We ran r²SCAN on r²SCAN+rVV10 geometries on a free-standing (001) film of 2 cation layers cut from polar orthorhombic (Pca21) HfO2 (polar axis c, 1×2 cell, with 1 × (O²⁻ added on the positive face and O²⁻ taken off on the negative face) per 52 Å² cell, faces named by its polarization as cut) (remark: not checked against measurements) and found that its parent-crystal ΔE vs. bulk monoclinic (P21/c) is 61.7 meV per cation. When a free-standing (001) slab of tetragonal (P42/nmc) Hf<sub>0.5</sub>Zr<sub>0.5</sub>O<sub>2</sub> with 6 cation layers (indexed on a 3.6 × 3.6 × 5.2 Å cell, Hf and Zr in alternate planes, 2×1 cell, bare) is calculated with HSE06 on r²SCAN+rVV10 geometries (remark: not checked against measurements), the parent-crystal ΔE vs. bulk monoclinic (P21/c) is 124.3 meV per cation. When a free-standing (111) slab of polar orthorhombic (Pca21) ZrO<sub>2</sub> with 3 cation layers (polar axis c, with 4 × (O replaced by 2 F) on each face per 46 Å² cell) is calculated with one-shot HSE06 on r²SCAN+rVV10 orbitals and geometries (remark: not checked against measurements), the parent-crystal ΔE vs. bulk monoclinic (P21/c) is 62.4 meV per cation.